First-principles data

Compound  System  Functional  Remark  Result
Si-O bond-breaking reaction in wet etching of As-doped oxide (modeled as a SiF3-OAs(OH)2 cluster) by aqueous HF2⁻  explicit solvation by 3 further H2O, 1 mol dm⁻³ etchant, by an associative mechanism  LC-ωPBE-D3(BJ)/SMD//B3LYP-D4  this method missed its lab check  Gibbs energy barrier at 25 °C (largest rise from the reactants or any minimum reached first) 31.6 kJ/mol; log10 of the Eyring rate per bond in s⁻¹ (25 °C, 1 mol/L of etchant) 7.3
polar Pca2₁ Hf0.5Zr0.5O2 containing Pb on 3.12% of cation sites together with compensating O-site vacancies on 1.56% of O sites  stress-free, Zr16Hf15PbO63 SQS supercell, one configuration  r2SCAN+rVV10  -  effective coordination number of O 3.4; mean bond length of O 2.137 Å
non-crystalline In-Ga oxide of metal composition In:Ga = 3:1  In atom (with a share of the trapped electrons; neighbours O at 2.04, 2.10 and 2.13 Å; nearest metal Ga at 2.50 Å; 3.95 Å from the defect) at interstitial H (charge -1; as a hydroxyl; nearest metals Ga at 2.5 Å, Ga at 2.5 Å, In at 2.5 Å, In at 2.6 Å and In at 2.7 Å)  LAK on r2SCAN geometries  such values missed their lab check, which had only other elements; a learned potential made the glass; metals trap two of the electrons, and in HSE06 such forms are almost never as stable as charge +1  quadrupole coupling C_Q of ¹¹⁵In 358 MHz; field-gradient asymmetry η 0.77
thermal ALD cycle TaI5 → purge → SiH3CH3 → purge for TaSi2 on the Si-terminated (10-12) surface of TaSi2  doses: 10 Pa for 2 s then 100 Pa for 10 s, with 5 s purges  a mean-field microkinetic model on rev-vdW-DF2 (worse than guessing on published processes)  this model missed its lab check; growth from the precursor alone may be false; saturation is unsure, as dense layers rebuild the surface; no growth of TaSi2, with solid C favoured; that may be false, as this functional puts deposition too far uphill  net Si growth per cycle (300 °C) 0.00 atoms/nm²; net Ta growth per cycle (300 °C) 0.00 atoms/nm²
reaction IrF6(g) + 3/2 SiHCl3(g) + 3/2 H2(g) → Ir(s) + 3/2 SiF4(g) + 9/2 HCl(g)  -  CCSD(T) with measured sublimation enthalpies  -  reaction enthalpy at 298 K -12.53 eV
gaseous HfCp(NMe2)3  name: (cyclopentadienyl)tris(dimethylamido)hafnium  ωB97X-D3(BJ)  -  smallest N-Hf-N angle 103 degrees; largest N-Hf-N angle 104 degrees
Zn-doped, O-deficient anatase TiO2 (1 Zn_Ti + 1 V_O in 8 f.u.)  lowest in energy of the configurations sampled, Cm structure relaxed to zero stress, undistorted anatase axes a ≤ b  LDA  not checked against measurements  lattice constant a 3.665 Å; lattice constant b 3.837 Å; lattice constant c 9.861 Å; volume per formula unit 34.65 Å³; largest deviation of a cell angle from 90° 1.7 degrees
single Ru adatom at an A step (with a square microfacet), with Zn in every third site of its edge, of Ru(0001)  -  transition-state theory on RPBE with PBEsol's prefactor  the same calculation in r2SCAN+rVV10 missed its lab check on barriers; the adatom is metastable, as it's lower once it enters or rearranges the surface; the added element's arrangement is assumed  rate per path of hopping along the step's foot (25 °C) 1.1e-12 s⁻¹; rate per path of hopping along the step's foot (100 °C) 1.2e-07 s⁻¹; rate per path of hopping along the step's foot (250 °C) 0.060 s⁻¹; rate per path of hopping along the step's foot (400 °C) 88 s⁻¹
gaseous Rh(iPr-amd)(CO)⁺  doublet, cation of: carbonyl(N,N'-diisopropylacetamidinato)rhodium  ωB97X-D3(BJ)  -  Hirshfeld charge on the Rh atom 0.42 e; Hirshfeld charge on the N,N'-diisopropylacetamidinato ligand 0.49 e; Hirshfeld charge on the carbonyl ligand 0.09 e; Hirshfeld spin population on the Rh atom 0.50; Hirshfeld spin population on the N,N'-diisopropylacetamidinato ligand 0.51; Hirshfeld spin population on the carbonyl ligand -0.01
an adlayer of atomic Cl on Ni/Si-terminated NiSi(010) (axes b < a < c)  1.16 nm² cell  rev-vdW-DF2  the surface itself rearranges; at best metastable in rev-vdW-DF2  work function (12.1 per nm²) 5.83 eV; mean Bader charge per adsorbate (12.1 per nm²) -0.59 e
amorphous mixed oxide of indium, gallium and zinc in the atomic proportions 1:2:1  In atom (bonded to 5 O; to 6 O without the defect; 3.91 Å from the defect) at an O vacancy (charge 0; the missing O was bonded to 3 Ga; nearest metals Ga at 1.5 Å, Ga at 1.7 Å, Ga at 2.6 Å, Ga at 3.4 Å and Zn at 3.4 Å)  HSE06 on r2SCAN geometries  such values missed their lab check, which had only other elements; a learned potential made the glass  quadrupole coupling C_Q of ¹¹⁵In 201 MHz
single Mg-for-Mo substitution in the uppermost atomic plane of Mo(100)  -  rev-vdW-DF2  this method missed its lab check on pure metals  substitution energy (Mg taken from solid Mg, Mo returned to solid Mo) -1.39 eV
polar Pca2₁ Hf0.5Zr0.5O2 containing In on 18.8% of cation sites together with compensating O-site vacancies on 4.69% of O sites  stress-free cell, one SQS of composition Hf13Zr13In6O61, uniform +P to -P reversal, polar ↔ spacer layers  HSE06 on r2SCAN+rVV10 geometries  not checked against measurements; the polar phase is strongly distorted; a more distorted form of the stress-free polar phase is lower  switching barrier 32.8 meV per formula unit
bare amorphous HfO2  reaction [C4H9S]* + MoO2Cl2 → Cl* + [C4H9S]MoO2Cl at a full inhibitor layer of butanethiol (bound by BuSH → C4H9S* + H*; 0.8 per nm²), 1.19 nm² cell, gas at 10 Pa  transition-state theory on r2SCAN+rVV10  not checked against measurements; an unconfirmed saddle; in the adsorbed product the ligand only bridges to the surface; one patch of a glass that a learned potential made; with estimated vibrations  log10 of the reverse rate constant in s⁻¹ (400 °C) 7.4
non-crystalline In-Zn oxide of metal composition In:Zn = 1:3  O atom (bonded to 1 In and 3 Zn at 1.92 to 2.11 Å), quenched structure 3, no defects  r2SCAN  such values missed their lab check; a learned potential made the glass  quadrupole coupling C_Q of ¹⁷O 2.32 MHz; field-gradient asymmetry η 0.25
the aqueous cleavage of the Ge-H bond of GeH(GeH3)2-H (a cluster model of germanium) by HCl  3 further explicit waters, etchant at 1 mol/L, its parts already together, direct path with no adduct  ωB97M-V/C-PCM//B3LYP-D4  this method missed its lab check; the change with temperature is unreliable; ωB97M-V's barriers for Ge and SiGe are far above those from measured etch rates  log10 of the Eyring rate per bond in s⁻¹ (80 °C, 1 mol/L of preassociated etchant) -6.4
InGaZnO4 with an amorphous structure  In atom (bonded to 5 O; to 4 O without the defect; 2.68 Å from the defect) at interstitial H (charge -1; as a hydroxyl; nearest metals In at 2.6 Å, Zn at 2.6 Å, Ga at 2.7 Å, In at 2.7 Å and In at 2.7 Å)  HSE06 on r2SCAN geometries  such values missed their lab check, which had only other elements; a learned potential made the glass; metals trap two of the electrons, and in HSE06 such forms are almost never as stable as charge +1; the sign means little, as η is near 1  quadrupole coupling C_Q of ¹¹⁵In 245 MHz
amorphous hydrogenated silicon carbide (a-SiC:H) containing 42 at.% hydrogen (Si40C44H60 model)  one HF molecule, site of lowest insertion energy in one supercell, nearest atom of the unperturbed glass 2.23 Å from its center, tightest contact H–H 1.45 Å  PBE0-D3(BJ) on r2SCAN+rVV10 geometries  not checked against measurements; the glass is a bond-switching model  solution energy (from the free gas, negative if bound) -0.36 eV
amorphous-phase MgSiO3  reaction Si-O + H2O → Si-OH + H-O of one molecule with one Si-O bond, one bond chosen as representative, 1.62 Å long, coordination 4 O at the attacked Si and 2 Si at the leaving O, angle at that O 122°  PBE0-D3(BJ) on r2SCAN+rVV10 geometries  the same calculation in r2SCAN+rVV10 missed its lab check on reaction energies; a learned potential made the glass; other bonds change too; the search is unsure in glasses with a metal; the attacked bond doesn't fully break  reaction energy (from the free gas and the empty glass, negative if favourable) 0.79 eV
interstitial hydrogen in amorphous indium gallium zinc oxide (In:Ga:Zn = 4:1:1)  charge -1, hydroxyl O bonded to In at 2.25, 2.36 and 2.37 Å, next O at 1.79 Å from H  r2SCAN  a learned potential made the glass; this method's wavenumbers just missed their lab check  harmonic O-H stretch wavenumber 3088 cm-1; O-H bond length 0.999 Å; Bader charge of H 0.61 e
amorphous mixed oxide of indium, gallium and zinc in the atomic proportions 1:3:2  Ga atom (bonded to 4 O; 2.51 Å from the defect) at interstitial H (charge -1; as a hydroxyl; nearest metals Ga at 2.4 Å, Ga at 2.5 Å, Ga at 2.5 Å, Ga at 2.7 Å and In at 3.3 Å)  r2SCAN  not checked against measurements; a learned potential made the glass; it may ionize in a larger cell; metals trap two of the electrons, and in HSE06 such forms are almost never as stable as charge +1; without the cell's charged background, about 0.2 eV higher per unit of positive charge; with the core hole its sign may differ  initial-state Ga 1s binding-energy shift (relative to its element's mean in the defect-free film) 0.17 eV; initial-state Ga 1s binding-energy shift (relative to the same atom without the defect) 0.26 eV
beta-Si3N4  V(N)-Si(N) associate, 3-fold Si-coordinated N site (mean distance 1.73 Å) and 3-fold Si-coordinated N site (mean distance 1.74 Å), total magnetic moment 0 μB for q = +2 and 1 μB for q = +1, metastable configuration for q = +1  HSE06  -  mass-weighted displacement ΔQ between the charge states (+2/+1) 2.11 amu^½ Å; largest displacement of an atom between the charge states (+2/+1) 0.24 Å
the gas-phase dissociation RuH2(PF3)2⁻ → RuH(PF3)2⁻ + H  -  ωB97M-V//ωB97X-D3(BJ)  not checked against measurements  dissociation energy at 0 K 2.83 eV
amorphous-phase SrTiO3  reaction Sr-O + H2O → Sr-OH + H-O of one molecule with one Sr-O bond, one 2.76 Å bond, chosen for its low-lying saddle point, between the attacked Sr (bonded to 7 O) and the leaving O (bonded to 2 Ti and 2 Sr, at 93°, 95° and 135° to the bond)  r2SCAN+rVV10  barely checked against measurements; a learned potential made the glass; other bonds change too; probably about 0.2 eV too low, to judge by coupled cluster on molecules; the search is unsure in glasses with a metal; the attacked bond doesn't fully break  transition-state energy (relative to the free gas and the empty glass) -0.74 eV; activation barrier (from the molecule's lowest state beside the bond) 0.24 eV
amorphous Ta2O5 with 4.7 OH per 100 Å² of surface  reaction [C2H3O2]* + Ru(tmm)(CO)3 → [C2H3O2]Ru(tmm)(CO)2* + CO (Ru(tmm)(CO)3 = tricarbonyl(trimethylenemethane)ruthenium) at a full inhibitor layer of acetic acid (bound by AcOH + OH* → C2H3O2* + H2O; 3.9 per nm²), 1.27 nm² supercell, gas pressure 10 Pa  transition-state theory on r2SCAN+rVV10  not checked against measurements; from a constrained structure, not a true saddle; one patch of a glass that a learned potential made; the slab has a lower form; with estimated vibrations  log10 of the prefactor of the reaction from the adsorbed state in s⁻¹ (250 °C) 13.2; log10 of the rate constant of the reaction from the adsorbed state in s⁻¹ (250 °C) -6.0
MoO2Cl adsorbed on the (110) facet of Mo5Si3 with Si as the terminating layer  -  rev-vdW-DF2  this method missed its lab check on binding energies  harmonic free energy of adsorption at 10 Pa (200 °C) -2.57 eV; harmonic free energy of adsorption at 10 Pa (300 °C) -2.26 eV; harmonic free energy of adsorption at 10 Pa (400 °C) -1.95 eV
4H-SiC  Ni(i), 4H polytype, charge +2, spin 1, about C3v symmetry, nucleus: Ni with 6 C at 2.08 to 2.26 Å and 6 Si at 2.15 to 2.56 Å, part of the defect and with the most spin  HSE06  -  net spin on the atom (in its Voronoi cell) 1.302 electrons; net s spin on the atom (in its PAW sphere) -0.001 electrons; net p spin on the atom (in its PAW sphere) -0.004 electrons; net d spin on the atom (in its PAW sphere) 1.303 electrons
amorphous SiO2 with 4.1 OH per nm²  etch step (*O)2Si(OH)2 + HCl(g) → (*O)SiCl(OH)2 + *OH (HCl breaking the Si-O back bond), at a site where one Si atom starts bonded to O at 1.60, O at 1.63, O at 1.64, O at 1.64 Å, 1.45 nm² cell  r2SCAN+rVV10  not checked against measurements; one patch of a glass that a learned potential made; one site of one small amorphous model; the surface is metastable, as it has a lower form  adsorption energy before reaction (negative if bound) -0.34 eV; reaction energy (from the separated reactants to the product) 0.03 eV; reaction energy (from the separated reactants to the product, at the best site found) -0.19 eV
two-atom system of uncharged Br and Pd in free space  lowest-energy state found, with respect to the isolated atoms  scalar-relativistic MP2  not checked against measurements; less sure, as one determinant describes the pair poorly  interaction energy (0.5 Å apart) 2361.8 eV
non-crystalline In-Zn oxide of metal composition In:Zn = 1:5  O atom (bonded to 1 In and 3 Zn; 2.73 Å from the defect) at an O vacancy holding two H (charge 0; as two H on metals; the missing O was bonded to 3 In; nearest metals In at 2.0 Å, In at 2.3 Å, In at 2.8 Å, Zn at 3.5 Å and Zn at 3.6 Å)  LAK on r2SCAN geometries  such values missed their lab check; a learned potential made the glass  quadrupole coupling C_Q of ¹⁷O 3.29 MHz
the aqueous cleavage of the Si-O bond of SiH(OH)2-OSiH3 (a cluster model of hydrogen silsesquioxane) by water (helped by H3PO4)  3 further explicit waters, etchant at 1 mol/L, associative path  r2SCAN-D4/SMD//B3LYP-D4  this method missed its lab check  Gibbs energy barrier at 25 °C (largest rise from the reactants or any minimum reached first) 69.0 kJ/mol; log10 of the Eyring rate per bond in s⁻¹ (25 °C, 1 mol/L of etchant) 0.7
Si–F bond-breaking reaction in the aqueous acid hydrolysis of Si(OH)2F-F by H3O⁺  explicit solvation by 3 further H2O, 1 mol dm⁻³ etchant, by an associative mechanism  ωB97M-V/C-PCM//B3LYP-D4  this method missed its lab check; probably too high, as the hydronium must stay beside the bond  Gibbs energy of the reactant complex relative to the separated reactants (25 °C) 39.9 kJ/mol; Gibbs energy of the first transition state relative to the separated reactants (Si-O forms, 25 °C) 66.1 kJ/mol; Gibbs energy of the first intermediate relative to the separated reactants (adduct, 25 °C) 57.9 kJ/mol; Gibbs energy of the second transition state relative to the separated reactants (2 H transfers, 25 °C) 115.5 kJ/mol; Gibbs energy of the second intermediate relative to the separated reactants (adduct, 25 °C) 76.5 kJ/mol; Gibbs energy of the third transition state relative to the separated reactants (Si-F breaks and H transfer, 25 °C) 101.1 kJ/mol